With PBEsol, we obtain for powellite (CaMoO<sub>4</sub>) a lowest ω<sub>opt</sub>(Γ) (< 0 if imaginary) of 104.5 cm-1.
With rev-vdW-DF2, we obtain for SnGe<sub>3</sub>Se<sub>4</sub> in Cm, No. 8 an average electron effective mass of 0.23 m0.
With r²SCAN, we obtain for SiO<sub>2</sub> in C2, No. 5 a formation enthalpy of -2.97 eV atom⁻¹. In experiments on SiO2 (alpha quartz, P3121), the formation enthalpy is -910.94 kJ/mol.
With PBE+D3(BJ), we obtain for Pt2SSe3 in Cm (-0.8% biaxial strain in the (100) plane) (remark: doubtful) a density of electronic states g(E) within roughly 0.2 eV on either side of the Fermi level of 0.197 states/eV per atom.